| Compound | Symmetry | Case | Functional | Remark | Result |
|---|---|---|---|---|---|
| Ni2Al3 | P-3m1 | Ge migration by the vacancy mechanism, starting from Ge on Ni's site and a vacancy of Ni, whose lowest pair has Ge moved to Al's site | PBEsol on r2SCAN geometries | not checked against measurements; an upper bound; activation energies built on it missed their lab check | activation energy for migration within the (001) plane 2.74 eV; upper bound on the migration barrier for three-dimensional diffusion 2.96 eV; highest transition-state energy among the impurity hops, referenced to the ground-state impurity–vacancy complex 1.85 eV |
| substitutional C (Si site) at the (111) twin boundary of NiSi in the MnP structure | - | 0.88 at/nm² of solute | RPBE | not checked against measurements | ΔE_seg, most stable site, referenced to the like site in bulk NiSi (negative for binding) -1.06 eV |
| tungsten (W) | Im-3m | kink in the [1-11]-oriented step on the (110) surface, W atom with coordination number 11 (cutoff 3.28 Å) on the unreconstructed (17 14 -5) vicinal surface, kink spacing 11.8 Å, terrace width 9.2 Å | DFT-PBEsol | - | atomic shift from the bulk-truncated position perpendicular to the vicinal plane (positive toward the vacuum) 0.00 Å; average bond length change relative to bulk -0.5 %; occupied d-band center relative to the Fermi level -2.57 eV |
| bilayer of boron phosphide on MoSSe (S-Mo-Se from the bottom) sliding from AbA Ba to AbA Cb stacking | - | stacking written from the bottom layer up, anion sites capitalized, lattice mismatch fully accommodated by strain | HSE06-D3(BJ) on r2SCAN+rVV10 geometries | not checked against measurements | change in the electrostatic potential jump, upper minus lower vacuum 96.2 mV; 2D ferroelectric polarization (half the magnitude of the out-of-plane dipole change per area on switching) 0.426 pC/m |